First-principles data

Compound; Symmetry; Method; Maximum integrated spin magnetization within an atomic sphere [Bohr magnetons]
Ca2MnPt4Si3; P-4m2; r2SCAN; 3.81